First-principles data

| formula | symmetry | system | method | remark | result | experiment |
|---|---|---|---|---|---|---|
| (101) CaRuB surface | P4/nmm | 10.6 Å film | DFT (r2SCAN) | - | WF 3.89 eV | - |
| (001) Hf₂CuSi₄ surface | Cmcm | 3.6 Å film | HISS | - | WF 4.50 eV | - |
| Sc5AgS8 | I-4m2 | Se substituting for S (next to 4 Sc), 1 in 16 | DFT (PBEsol) | - | substitutional energy 0.47 eV | - |
| Sr2PtNi3Ge4 | P-4m2 | neutral Ge vacancy (site 1 of 3), 30-atom cell | hybrid DFT (HSE06) | - | density of states within about 0.4 eV of the Fermi energy 0.475 states/eV per atom | - |
| LaTaN₂O | Pbcm | neutral tantalum vacancy defect, 40-atom cell | DFT (r2SCAN) | - | total spin moment ms of the cell 5 μ_B; maximum site-projected spin moment 0.760 μ_B | - |
| Ba₄Mg₄Pb₃Ge | I4mm | - | DFT (r2SCAN) | - | incompressibility 31 GPa | - |
| ordered Cd₀.₅Hg₀.₅Se₀.₅Te₀.₅ | P3m1 | neutral mercury-on-tellurium antisite (next to 3 Cd and 1 Hg), 32-atom cell | DFT (r2SCAN) | - | average outward relaxation of the first-neighbor shell around the defect -0.013 Å; largest atomic shift in the host crystal 1.222 Å | - |
| Mg₃S₂Se | Immm | phosphorus substitutional on sulfur, 1 in 18 | RS-DDH | - | total spin moment ms of the cell 1 μ_B; maximum site-projected spin moment 0.434 μ_B | - |
| Mg4RhAu2Ag | R-3m | - | PET-MAD-S 1.6 (machine-learned potential) | - | incompressibility 88 GPa | - |
| Ni₁₀InSn₅ | Immm | - | hybrid DFT (HSE06) | - | density of states within about 0.4 eV of the Fermi energy 0.364 states/eV per atom | - |
| MoRu4Co3 | Cmm2 | W substituting for Mo, 1 in 4 | DFT (r2SCAN) | - | density of states within about 0.4 eV of the Fermi energy 0.974 states/eV per atom; degree of spin polarisation around EF -7.18 %; total spin moment ms of the cell 15.8 μ_B; maximum site-projected spin moment 1.476 μ_B | - |
| Ni6In2N | P4/mmm | neutral Ni vacancy (13-fold site), 36-atom cell | DFT (PBEsol) | - | density of states within about 0.4 eV of the Fermi energy 0.768 states/eV per atom | - |
| MgCd₅S₂Se₄ | R3 | neutral sulfur vacancy defect (next to 4 Cd), 24-atom cell | hybrid DFT (HSE06) | - | computed largest energy gap near the Fermi level 2.134 eV; computed ε(lowest unoccupied) − ε(highest occupied) 2.134 eV | - |
| (110) Hf₄MoPd₃ surface | P4/mmm | 6.9 Å film | DFT (r2SCAN) | - | WF 4.06 eV | - |
| Mo3VTe8 | P-6m2 | neutral V-on-Te antisite (site 1 of 4), 36-atom cell | SOGGA | doubtful: the moment doesn't fit the electron count, so bands are partly filled on this k-mesh | total spin moment ms of the cell 3.623 μ_B; maximum site-projected spin moment 0.920 μ_B | - |
| Ti2WNi | P4/mmm | - | DFT (PBEsol) | - | ΘD (elastic) 348.0 K | - |
| Sc₈Hf₂Zr | P1̄ | - | DFT (PBEsol) | doubtful: it relaxed to a cell whose proportions differ from the given one's by over 8% | ΘD (elastic) 289.5 K | - |
| In5Bi2Te | Fmm2 | neutral Bi-on-Te antisite, 32-atom cell | hybrid DFT (HSE06) | - | density of states within about 0.4 eV of the Fermi energy 0.380 states/eV per atom | - |
| Hf₃Zr₃VBi₂ | P31m | - | DFT (r2SCAN) | doubtful: the average over energy may be far from the value at the Fermi level itself, and can even change the other way | density of states within about 0.4 eV of the Fermi energy 0.755 states/eV per atom | - |
| (112̄0) HCoOCl surface | P6₃mc | 8.2 Å film | DFT (r2SCAN) | - | net magnetic moment μ 0.75 μB per atom | - |
| (112̄0) ordered Sn₀.₅Ge₀.₅Se₀.₅Te₀.₅ surface | R3m | 8.4 Å film | GLLB-SC | - | computed Eg^dir 1.616 eV | - |
| BeZnS₂ | Pna2₁ | - | hybrid DFT (HSE06) | - | formation energy from the elements -1.07 eV/atom | - |
| (101) Zr₅Al₃ surface | I4/mcm | 9.6 Å film | DFT (r2SCAN) | - | WF 3.75 eV | Zr5Al3 (phase not stated): work function = 3 eV (1550 K, approximate) |
| Ti₃Ga₂ | C2/m | - | DFT (PBEsol) | - | net magnetic moment μ 0.15 μB per atom | - |
| cubic yttria | - | arsenic substitutional on oxygen, 1 in 24 | DFT (PBEsol) | - | total spin moment ms of the cell 1 μ_B; maximum site-projected spin moment 0.265 μ_B | - |
| In₃N₂P | P3m1 | neutral indium vacancy defect (site 6 of 6), 36-atom cell | DFT (PBEsol) | - | density of states within about 0.4 eV of the Fermi energy 0.323 states/eV per atom | - |
| Ti₃Hf₂C₂N₃ | R3̄m | neutral carbon vacancy defect, 40-atom cell | r²SCAN+SOC | - | density of states within about 0.4 eV of the Fermi energy 0.331 states/eV per atom | - |
| (100) ordered Si₀.₅Sn₀.₅ surface | Pmna | 8.3 Å film, hydrogen-capped | HSEsol+SOC | doubtful: this k-mesh is coarse for a metal | electron affinity 3.59 eV | - |
| Zr₂PdGe₂ | C2/m | - | hybrid DFT (HSE06) | - | density of states within about 0.4 eV of the Fermi energy 0.354 states/eV per atom | - |
| Cs₂LaLuS₄ | P3̄m1 | neutral lanthanum vacancy defect, 32-atom cell | r²SCAN+rVV10 | - | total spin moment ms of the cell 3 μ_B; maximum site-projected spin moment 0.441 μ_B | - |
| SrH₂S₂ | P3̄m1 | isolated sheet, 2 layers | HSEsol | - | computed Eg 4.77 eV | - |
| Sr₂TaO₄ | I4/mmm | neutral tantalum self-interstitial, 35-atom cell | hybrid DFT (HSE06) | doubtful: the average over energy may be far from the value at the Fermi level itself, and can even change the other way | density of states within about 0.4 eV of the Fermi energy 0.069 states/eV per atom | - |